First-principles data

*CH$_2$C → *CHC + *H over Mo(321) by rev-vdW-DF2 (remark: this method missed its lab check) → intrinsic activation energy of the surface step, from the adsorbed reactant 0.44 eV
the reaction SiH2* → SiH* + H* on Ru(10-15) by rev-vdW-DF2 (remark: this method missed its lab check) → intrinsic activation energy of the surface step, from the adsorbed reactant 0.06 eV
IrO(CH$_2$CHCH$_2$)* dissociation into IrO* and CH$_2$CHCH$_2$* on Ir(111) by optB88-vdW//rev-vdW-DF2 (remark: the same calculation in rev-vdW-DF2 missed its lab check) → intrinsic activation energy of the surface step, from the adsorbed reactant 0.43 eV
the reaction AlH(Me-amd)* → Al(Me-amd)* + H* on Rh(111), Me-amd: N,N'-dimethylacetamidinate by r²SCAN+rVV10//rev-vdW-DF2 (remark: the same calculation in rev-vdW-DF2 missed its lab check; the slab's lower magnetic state isn't used) → intrinsic activation energy of the surface step, from the adsorbed reactant 0.07 eV